beta-Ga2O3 [C2/m], C on O's site next to Li on Ga's site by HSE (remark: C_O–Li_Ga(+4) has rearranged away from the named sites) -> metastable transition level above valence band (+4/+3) 3.25 eV, metastable transition level below conduction band (+4/+3) 0.94 eV